First-principles data

| formula | space group | system | method | remark | result |
|---|---|---|---|---|---|
| non-crystalline In–Ga–Zn oxide with [In]:[Ga]:[Zn] = 1:2:1 | - | Zn atom (bonded to 4 O; 3.10 Å from the defect) at an O vacancy holding one H (charge +1; as H on metal; the missing O was bonded to 1 In and 2 Ga; nearest metals Ga at 1.7 Å, In at 2.7 Å, Ga at 2.9 Å, Ga at 3.0 Å and Zn at 3.1 Å) | LAK on r2SCAN geometries | such values missed their lab check; a learned potential made the glass | ⁶⁷Zn quadrupolar coupling constant C_Q -28.8 MHz |
| hydroxylated wurtzite ZnO(0001), with 5.6 bridging OH per nm² | - | C atom (bonded to 3 H and N; C-N 1.45 Å; one of 4 alike) of intact adsorbed HfCp(NMe2)3, coverage 0.92 per nm² | r2SCAN ΔSCF on r2SCAN+rVV10 geometries | not checked against measurements; the slab has an unscreened polarization field; partly dissociated, with a bond stretched by over 18%; a bond of the surface opens | BE(C 1s) − BE(C 1s of C bound to 3 H and one N in gas-phase HfCp(NMe2)3) -2.89 eV; initial-state component of the C 1s chemical shift with respect to C with one N and 3 H neighbours in cyclopentadienyl tris(dimethylamino)hafnium vapour -2.04 eV; final-state term of ΔEB(C 1s) relative to C bonded to 3 H and N in gaseous Hf(C5H5)(NMe2)3 -0.85 eV |
| zirconium boride (ZrB₂) | P6/mmm, hexagonal | zirconium-site germanium, chemical-potential range limited by precipitation of the pure elements or by vacancies forming spontaneously, without other compounds as competing phases | optB86b-vdW on r2SCAN geometries | not checked against measurements; may not be converged with the cell's size | solution energy of Ge under Zr-rich conditions, relative to bulk Ge 6.12 eV; solution energy of Ge under B-rich conditions, relative to bulk Ge 2.96 eV |
| gas-phase protolysis Pt(MeCp)(CH3)F2 + HF → Pt(MeCp)F3 + CH4 | - | - | ωB97X-D3(BJ) | - | entropy change of the reaction at 298 K and 1 bar -2.2 J/(mol K); ZPE correction to ΔH_rxn 1.4 kJ/mol |